Q: What does HSE06 give for Bi2HfTiO7 (space group Imma)?
A: The calculated band gap is 3.82 eV.

Q: What does DD-r2SCANH with spin-orbit coupling give for Cs2GeCl2F2 (space group Pnma)?
A: The excess of the least direct gap over the band gap by DD-r2SCANH is 0.00 eV.

Task: estimate the r2SCAN+U result for Al3CrO6 (space group R3).
Answer: calculated least direct gap 4.08 eV

Task: estimate the r2SCAN+rVV10 result for tetrafluorophosphorane (PHF4) (space group Pnma).
Answer: density 2.54 g/cm³, energy above competing phases 21 meV/atom and cohesive energy 3.86 eV/atom